Computed values

diamond-cubic Ge, point defect W_Ge, at the measured lattice, charge -1, spin 1/2, about D2d symmetry, nucleus: Ge with 4 Ge at 2.45 Å, 6.18 Å from the atom with the most spin, mean of 8 alike
functional: PBEsol on HSE06 geometries
remark: the isotropic part lacks core polarization
isotropic ⁷³Ge hyperfine coupling a: 0.09 MHz
axial ⁷³Ge hyperfine coupling b (A∥ = a + 2b): 0.05 MHz

rutile GeO2 (space group P42/mnm), Hg on Ge's site, charge +1, spin 1/2, about D2h symmetry, nucleus: Ge with 6 O at 1.84 to 1.92 Å, 2.96 Å from the atom with the most spin, mean of 2 alike
functional: DD-PBE0 on HSE06 geometries
remark: the isotropic part lacks core polarization
isotropic ⁷³Ge hyperfine coupling a: 2.42 MHz
axial ⁷³Ge hyperfine coupling b (A∥ = a + 2b): -0.04 MHz